Calculated properties

* OH-terminated amorphous SiO₂ (4.1 OH nm⁻²), reaction Mo(CO)6 → Mo(CO)5* + CO at a full inhibitor layer of (dimethylamino)dimethyl(octyl)silane (bound by SiMe2(nOct)(NMe2) + H* → SiC10H23* + C2H7N; 2.8 per nm²), in-plane cell area 1.45 nm²: HSE06-D3(BJ)//r2SCAN+rVV10 (remark: not checked against measurements; one patch of a glass that a learned potential made; the slab has a lower form) energy of the adsorbed products relative to the separated reactants 2.16 eV
* bare Ru(0001), reaction SiH2(NEt2)2 → C8H21N2Si* + H* (by C-H scission; SiH2(NEt2)2 = bis(diethylamino)silane) at a full inhibitor layer of butanethiol (bound by BuSH → C4H9S* + ½ H2; 5.7 per nm²), less one molecule per cell,, 1.57 nm² cell: optB88-vdW//r2SCAN+rVV10 (remark: not checked against measurements) energy of the adsorbed products relative to the separated reactants 0.06 eV
* clean W(110), reaction Mo(CO)6 → Mo(CO)5* + CO* at a full inhibitor layer of (dimethylamino)dimethyl(octyl)silane (bound by SiMe2(nOct)(NMe2) → SiC11H26N* + CH3*; 1.3 per nm²), in-plane cell area 1.48 nm²: r2SCAN+rVV10 (remark: not checked against measurements; the inhibitors move aside, over an unknown barrier) energy of the adsorbed products relative to the separated reactants -3.61 eV
* clean (100) surface of TiN, reaction [C4H9S]* + GaCl3 → Cl* + [C4H9S]GaCl2 at a full inhibitor layer of butanethiol (bound by BuSH → C4H9S* + ½ H2; 5.6 per nm²), in-plane cell area 1.78 nm²: r2SCAN+rVV10 (remark: not checked against measurements; in the adsorbed product the ligand only bridges to the surface; other bonds change too; the reference layer relaxed to a lower form) energy of the adsorbed products relative to the separated reactants -0.49 eV
* unpassivated a-Al₂O₃ slab without adsorbates, reaction HfCl4 → HfCl3* + Cl* at a full inhibitor layer of aniline (bound by aniline → C6H6N* + H*; 2.7 per nm²), in-plane cell area 1.11 nm²: ωB97M-V//r2SCAN+rVV10 (remark: not checked against measurements; one patch of a glass that a learned potential made; other bonds change too) energy of the adsorbed products relative to the separated reactants -0.82 eV
* OH-terminated amorphous HfO₂ (6.7 OH nm⁻²), reaction [C8H17S]* + Hf(NMe2)4 → NMe2* + [C8H17S]Hf(NMe2)3 (Hf(NMe2)4 = tetrakis(dimethylamido)hafnium) at a full inhibitor layer of 1-octanethiol (bound by OctSH + OH* → C8H17S* + H2O; 4.2 per nm²), less one molecule per cell,, in-plane cell area 1.19 nm²: rev-vdW-DF2//r2SCAN+rVV10 (remark: not checked against measurements; one patch of a glass that a learned potential made) energy of the adsorbed products relative to the separated reactants 0.19 eV
* wurtzite CoO(0001) with 5.7 bridging OH per nm² (a model of cobalt's native oxide), reaction Ru(tmm)(CO)3 → C7H5O3Ru* + H* (by C-H scission, and then H2O leaves to the gas; Ru(tmm)(CO)3 = tricarbonyl(trimethylenemethane)ruthenium) at a full inhibitor layer of butylphosphonic acid (bound by BuPO3H2 → PC4H10O3* + H*; 2.8 per nm²), less one molecule per cell,, 1.40 nm² cell: rev-vdW-DF2//r2SCAN+rVV10 (remark: not checked against measurements; this method nearly closes the oxide's gap) energy of the adsorbed products relative to the separated reactants 0.35 eV, reaction energy between isolated reactants and isolated products 1.00 eV
* Si0.5Ge0.5(100)-(2×1), with one H on each dimer atom, reaction Si-H* + Hf(NEtMe)4 → Si-Hf(NEtMe)3* + HNEtMe (Hf(NEtMe)4 = tetrakis(ethylmethylamido)hafnium), 1.22 nm² cell: rev-vdW-DF2//r2SCAN+rVV10 (remark: not checked against measurements; one random arrangement of the alloy) energy of the adsorbed products relative to the separated reactants -0.48 eV, reaction energy between isolated reactants and isolated products -0.14 eV, reaction energy from the separated reactants to the separated products, with the surface annealed -0.26 eV, gaseous product desorption energy 0.34 eV
* bare Mo(110), reaction C6H5* + H2 → C6H6 + H* at a full inhibitor layer of C6H6 (bound by C6H6 → C6H5* + ½ H2; 2.6 per nm²), 1.54 nm² cell: r2SCAN+rVV10 (remark: this method missed its lab check on layers' densities and losses) energy of the adsorbed products relative to the separated reactants -1.14 eV, reaction energy between isolated reactants and isolated products 1.15 eV, reaction energy from the separated reactants to the separated products, with the surface annealed 1.04 eV, gaseous product desorption energy 2.29 eV
* hydroxylated monoclinic ZrO2(-111), with 4.5 bridging OH per nm², carrying the product of O-H* + Ru(cymene)(chd) → O-Ru(cymene)(chd·H)*, reaction Ru(cymene)(chd·H)* + H2 → Ru(chd·H)(H2)* + cymene (with the co-reactant's H-H bond parted), in-plane cell area 1.33 nm²: optB88-vdW//r2SCAN+rVV10 (remark: not checked against measurements) reaction energy between isolated reactants and isolated products 1.96 eV
* bare Cu(111), reaction Ru(tmm)(CO)3 → Ru(tmm)(CO)2* + CO* (Ru(tmm)(CO)3 = tricarbonyl(trimethylenemethane)ruthenium) at a full inhibitor layer of 1-hexene (bound by BuCHCH2 → C6H11* + ½ H2; 2.7 per nm²), 1.48 nm² cell: optB88-vdW//r2SCAN+rVV10 (remark: not checked against measurements; the inhibitors move aside, over an unknown barrier) energy of the adsorbed products relative to the separated reactants -0.17 eV
* OH-terminated a-MoO₃ (4.1 OH/nm²) as a model for molybdenum native oxide, reaction O-H* + Ru(tmm)(CO)3 → O-Ru(CO)3(tmm·H)* (Ru(tmm)(CO)3 = tricarbonyl(trimethylenemethane)ruthenium) at a full inhibitor layer of pyridine (bound by pyridine → C5H4N* + H*; 2.0 per nm²), less one molecule per cell,, in-plane cell area 1.46 nm²: optB88-vdW//r2SCAN+rVV10 (remark: not checked against measurements; one patch of a glass that a learned potential made) energy of the adsorbed products relative to the separated reactants -1.12 eV